Simulation summary

chalcopyrite CdGeP2 (space group I-42d, no. 122), vanadium dopant on a Ge site, 1 in 8; r2SCAN+D3(BJ)-ATM (remark: doubtful: it includes the strain energy of another functional's geometry); substitution energy E_sub: -0.01 eV
Ga5P2As2Sb (space group C2); HISS; computed direct band gap: 2.120 eV; harmonic mean of the directional hole effective masses: 0.216 m0